DFT results

Q: What does LDA give for C40 tungsten disilicide?
A: The G_Hill is 162.0 GPa, the isotropic Young's modulus in the Voigt–Reuss–Hill (VRH) scheme is 398.4 GPa, the stiffness matrix element C11 is 470.5 GPa, the stiffness matrix element C12 is 93.65 GPa, the stiffness matrix element C13 is 157.5 GPa and the stiffness matrix element C33 is 455.5 GPa.
When WSi2 (I4/mmm) is measured, the shear modulus is 204 GPa and the Young's modulus is 468 GPa.